Calculated properties

crystal & system & theory & remark & result \\
\hline
amorphous AlN with one added Na atom & EF at midgap & DD-PBE0 on r2SCAN geometries & not checked against measurements; a learned potential made the glass & most stable charge state 1 e \\
Ti(N(CH3)2)2CpN adsorbed on N/Ti-terminated TiN(100) & - & rev-vdW-DF2 & this method missed its lab check & formation energy (against Ti(s), CH4(g), NH3(g) and H2(g)) 6.05 eV \\
interstitial O in a stack of amorphous HfO2 between TiN(001) electrodes & 1.9 Å from the electrode's outer plane at interface 2, 8.6×10¹³ per cm² & LAK & one site in one model; the defect moves or rebonds away from this site; includes a wider rearrangement of the stack; only its sign was checked against measurements & shift of the electron barrier (positive if the effective work function rises) 0.51 eV \\
Cu2O(100) slab with 5.6 bridge-bonded OH per nm² (native Cu oxide model) & H2O adsorbed on a full inhibitor layer of 3-hexyne (bound by hexyne + H* → C6H11*; 2.8 per nm²), supercell area of 1.43 nm² & rev-vdW-DF2//r2SCAN+rVV10 & r2SCAN+rVV10 missed its lab check on layers' densities and losses & molecular adsorption energy (negative if bound) -0.48 eV \\
reaction MoCp2Cl2* + Zn* → MoCp2Cl* + ZnCl* on Mo(110) & - & optB88-vdW//rev-vdW-DF2 & this method puts whole depositions too far uphill & reaction energy (each species adsorbed separately) -2.51 eV \\
I-atom loss on electron ionization of gaseous CFBr2I (products: CFBr2⁺ + I + 2 e⁻) & - & PBE0-D3(BJ)//ωB97X-D3(BJ) & - & thermochemical threshold energy at 0 K 9.81 eV \\
H2S adsorbed on bare Si0.5Ge0.5(100), with buckled dimers (p(2×2)) & coverage 0.82 per nm², intact & r2SCAN+rVV10 & one random arrangement of the alloy; at best metastable, as a reacted form is lower in r2SCAN+rVV10 & deformation energy of the surface 0.19 eV; deformation energy of the adsorbate 0.03 eV; interaction energy of the deformed adsorbate and surface -1.21 eV; nonlocal dispersion term of the adsorption energy -0.15 eV; zero-point energy change on adsorption 0.07 eV; highest harmonic wavenumber of the adsorbate 2504 cm-1 \\
the gas-phase dissociation ZrCp(NH2) → Zr(NH2) + Cp & - & PBE0-D3(BJ)//ωB97X-D3(BJ) & not checked against measurements; a ground state's spin is unsure & bond dissociation energy at 0 K 4.66 eV \\
bare C54-phase TiSi2(001) & reaction HfCl4 → HfCl3* + Cl* at a full inhibitor layer of acetylacetone (enol) (bound by Hacac → C5H7O2* + H*; 2.6 per nm²), less one molecule per cell,, 1.57 nm² supercell, gas pressure 10 Pa & transition-state theory on rev-vdW-DF2//r2SCAN+rVV10 & not checked against measurements; from a constrained structure, not a true saddle; the product can fall back, so it assumes a further step that takes 1 s; the slab has a lower form; with estimated vibrations & log10 of the net rate per site in s⁻¹, ignoring competing reactions (150 °C) -2.8; log10 of the net rate per site in s⁻¹, ignoring competing reactions (250 °C) -2.3; log10 of the net rate per site in s⁻¹, ignoring competing reactions (350 °C) -1.9 \\
gas-phase dissociative ionization e⁻ + Zr(MeCp)Me → Zr(MeCp)⁺ + CH3 + 2 e⁻ & - & B2GP-PLYP-D3(BJ)//ωB97X-D3(BJ) & not checked against measurements & thermochemical threshold energy at 0 K 8.40 eV \\
SiO2 on (110) silicon (model 2) & Si dangling bond (backed by three Si, a centre of the Pb family) near the interface, z = 1.2 Å into Si, with z = 0 at interface 1 & DFT-HSE06 & one site in one model; this method missed its lab check & isotropic Si-29 hyperfine coupling of the atom with the most spin (charge state 0) -227.4 MHz \\
amorphous InGaZnO4 cooled from the melt at 270 K/ps & O atom (neighbours Ga at 1.89 Å (which has 5 O), Ga at 1.92 Å (4 O), Zn at 1.93 Å (4 O); 3.53 Å from the defect) at interstitial H (charge -1; as H on metal; nearest metals Ga at 1.7 Å, Zn at 1.8 Å, Zn at 2.6 Å, In at 3.0 Å and Ga at 3.1 Å) & LAK ΔSCF on r2SCAN geometries & not checked against measurements; a learned potential made the glass; usually not the lowest form at this charge; without the cell's charged background, about 0.2 eV higher per unit of positive charge & core-level O 1s binding-energy shift (relative to its element's mean in the defect-free film) -0.17 eV \\
aqueous oxidation of the Si-As bond of SiH2(OH)-AsH2 (a cluster model of arsenic-doped silicon) by peracetic acid & 3 extra explicit H2O, [etchant] = 1 M, multistep oxidation pathway & r2SCAN-D4/SMD//B3LYP-D4 & this method missed its lab check & Gibbs energy of the product complex relative to the separated reactants (25 °C) -362.4 kJ/mol \\
the gas-phase dissociative ionization e⁻ + ZnCl(OPh) → Zn(OPh)⁺ + Cl + 2 e⁻ & - & PBE0-D3(BJ)//ωB97X-D3(BJ) & not checked against measurements; a ground state's spin is unsure & thermochemical threshold energy at 0 K 11.83 eV \\
α-cristobalite SiO2(101) at a hydroxyl coverage of 4.9 nm⁻² (one OH per silanol Si) & reaction O-H* + SiH3(NMe2) → O-SiH3* + HNMe2 (first ligand exchange), simulation cell of area 1.63 nm² & HSE06-D3(BJ)//r2SCAN+rVV10 & not checked against measurements & adsorption energy before reaction (negative if bound) -0.76 eV; reaction energy (from the separated reactants to the separated products) -0.66 eV; reaction energy (from the separated reactants to the separated products, at the best site found) -0.70 eV; reaction energy (from the separated reactants to the adsorbed products, before desorption) -1.41 eV; desorption energy of the gaseous product 0.75 eV \\
a-GaZnO (Ga:Zn = 1:2) & O atom (bonded to 2 Ga and 2 Zn; 3.26 Å from the defect) at an O vacancy holding two H (charge +2; as one H on metal and a hydroxyl; the missing O was bonded to 1 Ga and 3 Zn; nearest metals Ga at 1.9 Å, Zn at 1.9 Å, Zn at 2.1 Å, Zn at 2.8 Å and Zn at 3.3 Å) & LAK on r2SCAN geometries & such values missed their lab check; a learned potential made the glass & quadrupole coupling C_Q of ¹⁷O 1.94 MHz \\